Within RPBE + harmonic transition-state theory on rescaled r2SCAN geometries and vibrations, interstitial He (He_i) diffusion in ZrSi2 (Cmcm) (in the fastest direction, along [001], under 1 bar of He, as if the solution stayed dilute and no compound formed) (remark: not checked against measurements; reaching this path from the most stable site may cost more) is found to have a log₁₀ of the permeability Φ (atoms m⁻¹ s⁻¹) at 100 °C of -44.1, a log₁₀ of the permeability Φ (atoms m⁻¹ s⁻¹) at 400 °C of -17.5 and a log₁₀ of the permeability Φ (atoms m⁻¹ s⁻¹) at 800 °C of -5.0.

Within PBEsol + harmonic transition-state theory on rescaled r2SCAN geometries and vibrations, interstitial S (S_i) diffusion in ScAl (Pm-3m) (under 1 bar each of H2S and H2, as if the solution stayed dilute and no compound formed) (remark: not checked against measurements; the whole cell distorts at a saddle, so it may depend much on the cell's size; beyond the dilute limit, so only a formal value) is found to have a log₁₀ of the permeability Φ (atoms m⁻¹ s⁻¹) at 100 °C of 10.5, a log₁₀ of the permeability Φ (atoms m⁻¹ s⁻¹) at 400 °C of 14.7 and a log₁₀ of the permeability Φ (atoms m⁻¹ s⁻¹) at 800 °C of 16.8.

Within r2SCAN + harmonic transition-state theory, interstitial F (F_i) diffusion in Ta2AlC (P6_3/mmc) (in the fastest direction, within the (001) plane, under 1 bar each of HF and H2, as if the solution stayed dilute and no compound formed) (remark: not checked against measurements; one saddle of the network is mostly a move of host atoms, with an assumed prefactor) is found to have a log₁₀ of the permeability Φ (atoms m⁻¹ s⁻¹) at 100 °C of -8.6, a log₁₀ of the permeability Φ (atoms m⁻¹ s⁻¹) at 400 °C of 3.1 and a log₁₀ of the permeability Φ (atoms m⁻¹ s⁻¹) at 800 °C of 8.7.

Within PBEsol + harmonic transition-state theory on rescaled r2SCAN geometries and vibrations, interstitial He (He_i) diffusion in Ru2Al3 (I4/mmm) (in the fastest direction, within the (001) plane, under 1 bar of He, as if the solution stayed dilute and no compound formed) (remark: not checked against measurements; reaching this path from the most stable site may cost more) is found to have a log₁₀ of the permeability Φ (atoms m⁻¹ s⁻¹) at 100 °C of -44.8, a log₁₀ of the permeability Φ (atoms m⁻¹ s⁻¹) at 400 °C of -17.7 and a log₁₀ of the permeability Φ (atoms m⁻¹ s⁻¹) at 800 °C of -5.1.